Within rev-vdW-DF2, WMoSe2Te2 (Cm) is found to have an E_form of -0.4 eV/atom.

Within PBEsol, the (010) surface of TiMoSi2 (P-6m2) (4.4 Å film) is found to have an electronic density of states near the Fermi level (within about 0.2 eV) of 0.912 states/eV per atom.